dhcp Gd by r²SCAN => wavelength of the reflectance dip 460 nm, R at the reflectance dip 47 %
Hf$_4$C$_2$S (space group R-3m) by r²SCAN => wavelength of the reflectance dip 460 nm, R at the reflectance dip 34 %
Ni$_2$PdGe$_4$ (space group R-3m) by r²SCAN => wavelength of the reflectance dip 570 nm, R at the reflectance dip 52 %
MgTi$_2$ (space group I4/mmm) by r²SCAN => wavelength of the reflectance dip 620 nm, R at the reflectance dip 58 %